DFT results

bare β-Si3N4(0001), surface N atom (bonded to 2 Si, and to C of the adsorbate; 0.3 Å below the adsorbate-free surface's top heavy atom; one of 2 alike) beside intact adsorbed Mo(CO)6, coverage 0.67 per nm² by PBEsol ΔSCF on r²SCAN+rVV10 geometries (remark: its lab check passed, but had no case like this; the surface is metastable, as it has a lower form; at best metastable, as a reacted form is lower) -> N 1s core ionization energy (relative to the vacuum level of the surface with no adsorbate, calibrated using one experimental peak) 404.05 eV, N 1s CLS relative to the substrate component 1.23 eV